DFT results

Task: estimate the DFT (PBEsol) result for V₁₂FeCoNi₂ in Fm3̄, no. 202.
Answer: mean density of states in a window of roughly ±0.4 eV centred on E_F 1.012 states/eV per atom and excess enthalpy over a mechanical mixture of Pm3̄ V₆CoNi and Pm3̄ V₆FeNi -2.450 meV/atom

Q: What does AM05 give for Ga replacing Sn (Ga_Sn) in SnGe₅Si₂ in P3m1, no. 156 (substitution level 1/4)?
A: The mean density of states in a window of roughly ±0.4 eV centred on E_F is 0.095 states/eV per atom.

Task: estimate the SCAN result for ZrTaNb₄N₆ in Cm, no. 8.
Answer: mean density of states in a window of roughly ±0.4 eV centred on E_F 0.308 states/eV per atom

Q: What does DFT (PBE) give for Fe replacing Mo (Fe_Mo) in HfMoSi₂C₄ in P3m1, no. 156 (substitution level 1/4) (remark: doubtful: the average over energy may be far from the value at the Fermi level itself, and can even change the other way)?
A: The mean density of states in a window of roughly ±0.4 eV centred on E_F is 0.277 states/eV per atom.

Q: What does LAK give for Li₂IrIn in F4̄3m, no. 216?
A: The mean density of states in a window of roughly ±0.4 eV centred on E_F is 0.291 states/eV per atom.

Q: What does PBE+D3(BJ) give for Si₂CGe in P3m1, no. 156?
A: The mean density of states in a window of roughly ±0.4 eV centred on E_F is 0.168 states/eV per atom.

Task: estimate the revPBE result for HfZrVN₃ in P3̄m1, no. 164.
Answer: mean density of states in a window of roughly ±0.4 eV centred on E_F 0.539 states/eV per atom

Q: What does PBEsol+SOC give for MnP-type PdSi in Pnma?
A: The mean density of states in a window of roughly ±0.4 eV centred on E_F is 0.290 states/eV per atom.